{"formula": "reaction Ir(C2H4)2(acac)* → Ir(C2H4)(acac)* + C2H4* on Ir(111) precovered with 5.6 CO per nm²", "case": "1.61 nm² cell, acac: acetylacetonate", "xc": "r2SCAN+rVV10//rev-vdW-DF2", "remark": "the same calculation in rev-vdW-DF2 missed its lab check on clean surfaces' barriers", "reaction barrier measured from the adsorbed reactant [eV]": 0.66, "transition-state energy relative to the gas-phase reactant [eV]": -1.59}
{"formula": "reaction Ru(dmbd)(CO)3* → Ru(dmbd)(CO)2* + CO* on Al-terminated RuAl(100) precovered with 4.3 C2H5 per nm²", "case": "1.61 nm² cell, dmbd: 2,3-dimethylbutadiene", "xc": "r2SCAN+rVV10//rev-vdW-DF2", "remark": "the same calculation in rev-vdW-DF2 missed its lab check on clean surfaces' barriers; the saddle has no imaginary mode on a rigid slab", "reaction barrier measured from the adsorbed reactant [eV]": 1.10, "transition-state energy relative to the gas-phase reactant [eV]": 0.45}
{"formula": "the reaction AlH2(N(CH3)3)* → AlH2* + N(CH3)3* on Al-terminated NiAl(100)", "xc": "RPBE//rev-vdW-DF2", "remark": "only an estimate, as no saddle converged", "reaction barrier measured from the adsorbed reactant [eV]": 0.85}
{"formula": "elementary step CH3OH(ad) → CH2OH(ad) + H(ad) on acac-modified Mo(321) (ligand density 1.8 nm⁻²)", "case": "1.67 nm² cell, acac: acetylacetonate", "xc": "r2SCAN+rVV10//rev-vdW-DF2", "remark": "the same calculation in rev-vdW-DF2 missed its lab check on clean surfaces' barriers; the layer has a lower arrangement that the search missed", "reaction barrier measured from the adsorbed reactant [eV]": 0.74, "Ea,rev (from separately adsorbed products) [eV]": 1.58}
{"formula": "hydrogen loss from adsorbed CCHCHCHCHC (CCHCHCHCHC* → CCHCHCCHC* + H*) on the Mo/Si-terminated (110) slab of tetragonal MoSi2", "xc": "r2SCAN+rVV10//rev-vdW-DF2", "remark": "the same calculation in rev-vdW-DF2 missed its lab check; the barrier may be too low, as DFT didn't follow the whole path", "reaction barrier measured from the adsorbed reactant [eV]": 1.02}
{"formula": "reaction Ru(cymene)(chd)* → Ru(cyclo[CH2CHCHCHCHCH])(cymene)* + H* on Ru(10-15) precovered with 5.9 O per nm²", "case": "1.69 nm² cell, chd: 1,3-cyclohexadiene, cymene: p-cymene", "xc": "r2SCAN+rVV10//rev-vdW-DF2", "remark": "the same calculation in rev-vdW-DF2 missed its lab check on clean surfaces' barriers; the layer rearranges into a higher form than its reference, and a lower one may exist; an adsorbate's ring lies on the surface, and has nearly left its metal; an adsorbed state may be short-lived; it may split as it lands; the barrier may be far too high, as the path may not begin at the reactant's lowest pose; the search may have missed a lower arrangement of the layer", "reaction barrier measured from the adsorbed reactant [eV]": 0.81}
{"formula": "elementary step CH2CH* → C2H2* + H* over Al/Rh-terminated RhAl(110) with 15.8 Al adatoms per nm²", "case": "supercell area of 1.01 nm²", "xc": "RPBE//rev-vdW-DF2", "remark": "the surface itself rearranges", "reaction barrier measured from the adsorbed reactant [eV]": 1.11, "Ea,rev (from separately adsorbed products) [eV]": 0.57}
{"formula": "*CH2NCH → *CH2 + *HCN on the Al-terminated (10-11) facet of Ni2Al3", "xc": "RPBE//rev-vdW-DF2", "reaction barrier measured from the adsorbed reactant [eV]": 1.16}